Calculated properties

La2O(CN2)2 [C2/c] was studied in r2SCAN shifted to the HSE06 gap, where its long-wavelength limit of the optical refractive index n∞ equals 2.08, its high-frequency dielectric constant equals 4.33, its n(589 nm) equals 2.13, its birefringence in the long-wavelength limit equals 0.344, its Δn at 589 nm equals 0.378 and its Abbe number equals 29.

Np3NiTl2O12 [C2/m] was studied in r2SCAN shifted to the HSE06 gap, where its long-wavelength limit of the optical refractive index n∞ equals 2.18, its high-frequency dielectric constant equals 4.75, its n(589 nm) equals 2.28, its birefringence in the long-wavelength limit equals 0.031, its Δn at 589 nm equals 0.049 and its direct absorption onset at α = 1 μm⁻¹ equals 2.60 eV.

Within r2SCAN shifted to the HSE06 gap, Ba2Rh3O8 [C2/m] is found to have a long-wavelength limit of the optical refractive index n∞ of 2.80, a high-frequency dielectric constant of 7.84, a n(589 nm) of 2.69, a birefringence in the long-wavelength limit of 0.778, a Δn at 589 nm of 1.592 and a direct absorption onset at α = 1 μm⁻¹ of 1.66 eV.

AsP2BrO8 [C2/m] was studied in r2SCAN shifted to the HSE06 gap, where its long-wavelength limit of the optical refractive index n∞ equals 1.71, its high-frequency dielectric constant equals 2.91, its n(589 nm) equals 1.73, its birefringence in the long-wavelength limit equals 0.236, its Δn at 589 nm equals 0.262 and its Abbe number equals 35.

Within r2SCAN+rVV10 shifted to the HSE06 gap, AgTl2Br2Cl2 [Pmm2] is found to have a long-wavelength limit of the optical refractive index n∞ of 2.58, a high-frequency dielectric constant of 6.64, a n(589 nm) of 2.01, a birefringence in the long-wavelength limit of 0.933, a Δn at 589 nm of 0.128 and a direct absorption onset at α = 1 μm⁻¹ of 1.04 eV.

Within r2SCAN shifted to the HSE06 gap + spin-orbit coupling, Li2BiCO7P [P21] is found to have a long-wavelength limit of the optical refractive index n∞ of 1.80, a high-frequency dielectric constant of 3.24, a n(589 nm) of 1.84, a birefringence in the long-wavelength limit of 0.114, a Δn at 589 nm of 0.128 and an Abbe number of 24.

Within r2SCAN+U shifted to the HSE06 gap, CoSrF6 [R-3] is found to have a long-wavelength limit of the optical refractive index n∞ of 1.64, a high-frequency dielectric constant of 2.70, a n(589 nm) of 1.68, a birefringence in the long-wavelength limit of 0.001, a Δn at 589 nm of 0.001 and an Abbe number of 24.

CdCa5Se6 [C2/m] was studied in r2SCAN+rVV10 shifted to the HSE06 gap, where its long-wavelength limit of the optical refractive index n∞ equals 2.36, its high-frequency dielectric constant equals 5.55, its n(589 nm) equals 2.49, its birefringence in the long-wavelength limit equals 0.002, its Δn at 589 nm equals 0.003 and its Abbe number equals 12.

BiCa2SrP [P4/mmm] was studied in r2SCAN+rVV10 shifted to the HSE06 gap, where its long-wavelength limit of the optical refractive index n∞ equals 3.50, its high-frequency dielectric constant equals 12.3, its n(589 nm) equals 3.63, its birefringence in the long-wavelength limit equals 0.293, its Δn at 589 nm equals 0.231 and its direct absorption onset at α = 1 μm⁻¹ equals 0.49 eV.

WLa2O6 [P2/c] was studied in r2SCAN shifted to the HSE06 gap, where its long-wavelength limit of the optical refractive index n∞ equals 2.11, its high-frequency dielectric constant equals 4.44, its n(589 nm) equals 2.16, its birefringence in the long-wavelength limit equals 0.078, its Δn at 589 nm equals 0.090 and its Abbe number equals 30.

RhGaNiO4 [P4122] was studied in r2SCAN+U shifted to the HSE06 gap, where its long-wavelength limit of the optical refractive index n∞ equals 2.22, its high-frequency dielectric constant equals 4.91, its n(589 nm) equals 2.29, its birefringence in the long-wavelength limit equals 0.013, its Δn at 589 nm equals 0.020 and its Abbe number equals 20.

Within r2SCAN+rVV10 shifted to the HSE06 gap, C6H18F4O2P2Si [P21/c] is found to have a long-wavelength limit of the optical refractive index n∞ of 1.54, a high-frequency dielectric constant of 2.36, a n(589 nm) of 1.55, a birefringence in the long-wavelength limit of 0.007, a Δn at 589 nm of 0.007 and an Abbe number of 76.

wurtz-stannite GaCd2AgS4 was studied in r2SCAN shifted to the HSE06 gap, where its long-wavelength limit of the optical refractive index n∞ equals 2.33, its high-frequency dielectric constant equals 5.44, its n(589 nm) equals 2.51, its birefringence in the long-wavelength limit equals 0.025, its Δn at 589 nm equals 0.014 and its direct absorption onset at α = 1 μm⁻¹ equals 2.31 eV.

Within r2SCAN+rVV10 shifted to the HSE06 gap, C10H12MnN2O6 [C2/c] is found to have a long-wavelength limit of the optical refractive index n∞ of 1.67, a high-frequency dielectric constant of 2.78, a n(589 nm) of 1.69, a birefringence in the long-wavelength limit of 0.178, a Δn at 589 nm of 0.188 and an Abbe number of 56.

Within r2SCAN+rVV10 shifted to the HSE06 gap, C18H26Lu2N2O20 [P-1] is found to have a long-wavelength limit of the optical refractive index n∞ of 1.65, a high-frequency dielectric constant of 2.74, a n(589 nm) of 1.68, a birefringence in the long-wavelength limit of 0.206, a Δn at 589 nm of 0.227 and an Abbe number of 33.

TiCeSbO6 [P312] was studied in r2SCAN+U shifted to the HSE06 gap, where its long-wavelength limit of the optical refractive index n∞ equals 1.96, its high-frequency dielectric constant equals 3.84, its n(589 nm) equals 2.00, its birefringence in the long-wavelength limit equals 0.064, its Δn at 589 nm equals 0.069 and its direct absorption onset at α = 1 μm⁻¹ equals 5.09 eV.